Formula  Symmetry  Case  Functional  Remark  Result
gaseous CrBr3⁺  -  triplet, cation of: chromium tribromide  r2SCAN-D4//ωB97X-D3(BJ)  the singlet is spin-contaminated, so the true gap is probably about twice this; a ground state's spin is unsure  relative electronic energy of the singlet (triplet = 0) 0.43 eV
AlCl3 adsorption complex on clean Co(0001)  -  coverage 1.19 per nm², intact  vdW-DF2  the same calculation in r2SCAN+rVV10 missed its lab check; at best metastable, as a reacted form is lower in r2SCAN+rVV10  adsorption energy E_ads, with ½ E(Al2Cl6) as the adsorbate reference -0.50 eV
porous carbon-doped oxide (SiCOH) with a methyl-to-silicon ratio of 2:3 (Si27C18O45H54 supercell)  -  reaction Si-O + HF → Si-F + H-O of one molecule with one Si-O bond, at one 1.62 Å bond picked as typical, with the attacked Si bonded to 3 O and 1 C, and the leaving O to 2 Si at an angle of 141° to the bond  transition-state theory on r2SCAN+rVV10  not checked against measurements; the glass is a bond-switching model; no tunnelling or back reaction  log10 of the pre-exponential factor in s⁻¹ at 900 °C, including the zero-point contribution 11.9
amorphous In-Ga-Zn oxide (In:Ga:Zn = 3:1:2)  -  O atom (bonded to 1 Ga and 3 Zn; to 1 Ga and 2 Zn without the defect; 3.69 Å from the defect) at an O vacancy holding one H (charge +1; as H on metal; the missing O was bonded to 1 In and 3 Zn; nearest metals Zn at 2.0 Å, In at 2.1 Å, Zn at 2.4 Å, Zn at 2.5 Å and Zn at 3.4 Å)  LAK on r2SCAN geometries  such values missed their lab check; a learned potential made the glass  electric quadrupole coupling constant C_Q of the O-17 nucleus 4.70 MHz
Al3Sc  Pm-3m  randomly placed interstitial H atoms, 12.0 per 100 lattice sites, begun on the site that a learned potential chose, atoms at rest, averaged over directions  r2SCAN + Kubo-Greenwood on PBEsol geometries  not checked against measurements; the interstitials may not be on their most stable site; another site could change it twofold or more  ρ0 38.9 μΩ·cm; specific residual resistivity of the defects ρ0/c 3.2 μΩ cm per % of sites
layered hexagonal (held flat) AlN with B on 4.17% of the cation sites  -  clamped to the wurtzite phase's (0001) plane at -1% biaxial strain, one quasi-random Al46B2N48 cell  PBEsol  not checked against measurements  a-axis length 3.060 angstrom; unit-cell parameter c 4.552 angstrom
amorphous Si2N2O (1.7 NH2/nm², 3.4 OH/nm², 3.4 NH/nm²)  -  reaction MoF6 → MoF5* + F* (opening one of the surface's Si-N bonds), 1.18 nm² cell  HSE06-D3(BJ)//r2SCAN+rVV10  not checked against measurements; its edge-sharing tetrahedra may be unusually reactive; one patch of a glass that a learned potential made; the slab has a lower form  energy change of reaction from isolated reactants to adsorbed products -1.57 eV
Pb-doped polar orthorhombic HfO2 (Pca2₁) with Pb on 3.12% of cation sites and charge-compensating vacancies on 1.56% of O sites  -  stress-free, one quasi-random Hf31PbO63 cell, uniform polarization reversal with oxygen crossing the cation planes, through Pbcm  LDA  the same calculation in r2SCAN+rVV10 missed its lab check; real films switch at far lower fields  intrinsic coercive field from max. dE/dP along the path, forward switching 17.5 MV/cm; intrinsic switching field from the maximum slope of the energy path, backward 17.4 MV/cm